First-principles data

YbTe in Fm-3m was studied in r²SCAN+rVV10, where its states at the Fermi level per eV per atom of its element (Yb 5d) equals 0.038, its states at the Fermi level per eV per atom of its element (Yb 4f) equals 0.81, its states at the Fermi level per eV per atom of its element (Te 5s) equals 0.00 and its states at the Fermi level per eV per atom of its element (Te 5p) equals 0.026.
La6Ni2Ge in Immm, orthorhombic was studied in r2SCAN meta-GGA, where its resistivity times mean free path along worst axis equals 37.6 ×10⁻¹⁶ Ω m².